## fcc Pt (111) on rhombohedral InF3 (01-12), lattice match 2
r²SCAN+rVV10 with HSE06 band edges results
remark: this method failed a lab check: a barrier's change between two metals on one substrate
Schottky barrier to the conduction band: 1.82 eV
Schottky barrier to the valence band: 4.62 eV

## tetragonal NbAs (101) on cubic Li3Sb (110), lattice match 3
r²SCAN+rVV10 with HSE06 band edges results
remark: this method failed a lab check: a barrier's change between two metals on one substrate
Schottky barrier to the conduction band: 0.366 eV
Schottky barrier to the valence band: 0.663 eV

## hexagonal Dy (0001) on cubic SrF2 (111)
r²SCAN+rVV10 with HSE06 band edges results
remark: this method failed a lab check: a barrier's change between two metals on one substrate; 4f levels left out
Schottky barrier to the conduction band: 1.34 eV
Schottky barrier to the valence band: 7.73 eV

## ScGe in contact with Si (110)
r²SCAN with HSE06 band edges results
Schottky barrier to the conduction band: 0.272 eV
Schottky barrier to the valence band: 0.847 eV

## film of Ta (110) on Hf-terminated SrHfO3 (101)
r²SCAN+rVV10 with HSE06 band edges results
Schottky barrier to the conduction band: 1.91 eV

## face-centered cubic Ag (100) on tetragonal GeO2 (100)
r²SCAN+rVV10 with HSE06 band edges results
remark: this method failed a lab check: a barrier's change between two metals on one substrate
Schottky barrier to the conduction band: -0.367 eV
Schottky barrier to the valence band: 4.12 eV

## R-3m Bi4Se3(0001) on I-43m Li3NbO4(110)
r²SCAN+rVV10 with HSE06 band edges results
remark: this method failed a lab check: a barrier's change between two metals on one substrate
Schottky barrier to the conduction band: 2.13 eV
Schottky barrier to the valence band: 3.35 eV

## cubic ZrN (100) on rock-salt MgO (100)
r²SCAN+rVV10 with HSE06 band edges results
remark: this method failed a lab check: a barrier's change between two metals on one substrate
Schottky barrier to the conduction band: 1.73 eV
Schottky barrier to the valence band: 4.97 eV

## P21/c MoO2(100) on R-3 CaPtF6(01-12)
r²SCAN+rVV10 with HSE06 band edges results
remark: this method failed a lab check: a barrier's change between two metals on one substrate
Schottky barrier to the conduction band: 1.54 eV
Schottky barrier to the valence band: 3.10 eV

## Mo3Ge on Si(001)
r²SCAN with HSE06 band edges results
Schottky barrier to the conduction band: 0.678 eV
Schottky barrier to the valence band: 0.441 eV

## tetragonal NbPd3 (001) on tetragonal GeO2 (100), lattice match 2
r²SCAN+rVV10 with HSE06 band edges results
remark: this method failed a lab check: a barrier's change between two metals on one substrate
Schottky barrier to the conduction band: -0.0736 eV
Schottky barrier to the valence band: 3.82 eV

## monolayer GeSe on TiC(100)
r²SCAN+rVV10 with HSE06 band edges results
remark: the sheet didn't stay whole; this method failed a lab check: a barrier's change between two contacts, against spectra
Schottky barrier to the conduction band: 1.54 eV
Schottky barrier to the valence band: 0.335 eV